Simulation summary

When TlHg2Ca4CsC16 (space group P-3m1) is calculated with r2SCAN+rVV10, the calculated density is 4.67 g/cm^3, the energy above the convex hull of competing phases is 48 meV atom⁻¹, the cohesive energy of the solid is 5.86 eV per atom and the DOS at the Fermi level is 0.24 per eV per atom.